Simulation summary

formula; case; functional; remark; thermochemical reaction threshold ΔE(0 K) [eV]
gas-phase dissociative electron attachment e⁻ + AsMe2(NiPr2) → AsMe(NiPr2)⁻ + CH3; -; ωB97M-V//ωB97X-D3(BJ); not checked against measurements; 1.85
gas-phase dissociative electron attachment e⁻ + Sc(NHMe)3 → Sc(NHMe)2⁻ + NHMe; -; B2GP-PLYP-D3(BJ)//ωB97X-D3(BJ); not checked against measurements; 3.40
the gas-phase ion-pair formation e⁻ + NbCl5(OMe2) → NbCl4(OMe2)⁺ + Cl⁻ + e⁻; -; B2GP-PLYP-D3(BJ)//ωB97X-D3(BJ); not checked against measurements; 6.63
gas-phase reaction e + ScCl2(NiPr2) → ScCl(NiPr2)⁺ + Cl + 2e with rearrangement of the fragment ion; -; ωB97M-V//ωB97X-D3(BJ); not checked against measurements; 10.99
gas-phase dissociative electron attachment e⁻ + Co(CO)(NO)(thf) → Co(CO)(thf) + NO⁻; thf: tetrahydrofuran; r²SCAN-D4//ωB97X-D3(BJ); not checked against measurements; 2.05
YCl3⁺ + pyridine + 2 e⁻ channel of gas-phase electron-impact ionization of YCl3(py); py: pyridine; PBE0-D3(BJ)//ωB97X-D3(BJ); not checked against measurements; 12.02
gas-phase dissociative electron attachment e⁻ + MoO2(NH2)(iPr-amd) → MoO2(iPr-amd)⁻ + NH2; iPr-amd: N,N'-diisopropylacetamidinato; r²SCAN-D4//ωB97X-D3(BJ); not checked against measurements; 1.82
the gas-phase dissociative electron attachment e⁻ + CrO2H(NMe2) → CrO2(NMe2) + H⁻; -; ωB97M-V//ωB97X-D3(BJ); "not checked against measurements; unsure, as CCSD(T) disagrees; the double hybrid and the other functionals disagree"; 1.48
gas-phase dissociative electron attachment e⁻ + SbMe2(NiPr2) → SbMe2 + NiPr2⁻; -; ωB97M-V//ωB97X-D3(BJ); not checked against measurements; 1.46
gas-phase dissociative ionization e⁻ + Te(NHMe)(NEtMe) → Te(NEtMe)⁺ + NHMe + 2 e⁻; -; PBE0-D3(BJ)//ωB97X-D3(BJ); "not checked against measurements; a ground state's spin is unsure"; 9.25
dissociative attachment of a free electron to OsOF4 (gas phase, products OsOF3⁻ and F); -; CCSD(T)//ωB97X-D3(BJ); "not checked against measurements; some of this molecule's thresholds have a large triples correction"; 0.04
gas-phase dissociative electron attachment e⁻ + S(OH)(OtBu) → S(OtBu) + OH⁻; -; r²SCAN-D4//ωB97X-D3(BJ); not checked against measurements; 1.36
the gas-phase dissociative ionization e⁻ + Si(CH2tBu)F3 → SiF3 + CH2tBu⁺ (rearranged) + 2 e⁻; -; CCSD(T)//ωB97X-D3(BJ); not checked against measurements; 10.86
the gas-phase dissociative electron attachment e⁻ + Sb(CF3)2 → Sb(CF3) + CF3⁻; -; CCSD(T)//ωB97X-D3(BJ); not checked against measurements; 0.35
gas-phase dissociative ionization e⁻ + YCl2(OtBu) → YCl(OtBu)⁺ + Cl + 2 e⁻; -; r²SCAN-D4//ωB97X-D3(BJ); not checked against measurements; 11.08
the gas-phase dissociative ionization e⁻ + Y(NH2)(NEtMe)2 → Y(NEtMe)2 + NH2⁺ + 2 e⁻; -; PBE0-D3(BJ)//ωB97X-D3(BJ); not checked against measurements; 15.11
gas-phase dissociative ionization e⁻ + NbPhCl4 → NbCl4⁺ + Ph + 2 e⁻; -; PBE0-D3(BJ)//ωB97X-D3(BJ); not checked against measurements; 9.85
gas-phase dissociative electron attachment e⁻ + InMe2(NEtMe) → InMe2⁻ + NEtMe; -; CCSD(T)//ωB97X-D3(BJ); not checked against measurements; 1.48
the gas-phase dissociative electron attachment e⁻ + Sc(allyl)3 → Sc(allyl)2⁻ + allyl; -; PBE0-D3(BJ)//ωB97X-D3(BJ); "not checked against measurements; a ground state's spin is unsure"; 2.44
gas-phase dissociative ionization e⁻ + RuH(hfac)(CO)2 → RuH(hfac)(CO) + CO⁺ + 2 e⁻; hfac: hexafluoroacetylacetonato; ωB97M-V//ωB97X-D3(BJ); not checked against measurements; 16.38
gas-phase dissociative electron attachment e⁻ + ScEt3 → ScEt2 + C2H5⁻; -; PBE0-D3(BJ)//ωB97X-D3(BJ); not checked against measurements; 3.15
gas-phase dissociative ionization e⁻ + Ru(vtms)(CO)4 → Ru(CO)4 + SiMe3(vinyl)⁺ + 2 e⁻; vtms: vinyltrimethylsilane; PBE0-D3(BJ)//ωB97X-D3(BJ); not checked against measurements; 10.18
dissociative attachment of a free electron to ReO2Cl3 (gas phase, products ReO2Cl2⁻ and Cl); -; CCSD(T)//ωB97X-D3(BJ); "not checked against measurements; some of this molecule's thresholds have a large triples correction"; -0.93
gas-phase ion-pair formation e⁻ + Pd(NH2)(hfac) → Pd(NH2)⁺ + hfac⁻ + e⁻; hfac: hexafluoroacetylacetonato; ωB97M-V//ωB97X-D3(BJ); not checked against measurements; 6.79